| Compound | Space group | Theory | Remark | Formation enthalpy [eV atom⁻¹] |
|---|---|---|---|---|
| Ba2GaSe | Cmcm | LDA | doubtful: it includes the strain energy of another functional's geometry | -1.28 |